{"compound": "RbCaCl3", "space_group": "P4/mbm", "system": "(100) surface, 11.1 Å film", "method": "HSE06", "ionization energy [eV]": 7.99}